crystal & space group & method & result \\
\hline
Sr2Pt2Sb & Immm & r²SCAN+rVV10 & total DOS at the Fermi energy calculated with SOC 0.18 per eV per atom \\
RbTlSiSeS$_2$ & C2/m & r²SCAN+rVV10 & electric field gradient V$_{zz}$ at Rb 2.39 ×10²¹ V/m²; EFG asymmetry (Rb) 0.16; Rb NQCC (absolute value) 7.73 MHz; highest-frequency Rb NQR line 3.88 MHz; electric field gradient V$_{zz}$ at Tl -7.94 ×10²¹ V/m²; EFG asymmetry (Tl) 0.46 \\
Sc$_8$Ni$_2$Ru & C2/m & r²SCAN & plasma frequency 2.11 eV; RMS Fermi velocity 1.68 ×10⁵ m/s; ρ·λ 20.4 ×10⁻¹⁶ Ω m²; plasma frequency along the direction where it is lowest 1.58 eV; maximum plasma frequency 2.68 eV; resistivity–mean free path product along the best axis 13.0 ×10⁻¹⁶ Ω m² \\
CeInSn$_2$Br$_8$ & P2/m & r²SCAN+U & ΔE$_{hull}$ 55 meV per atom; crystal density 4.18 g cm⁻³ \\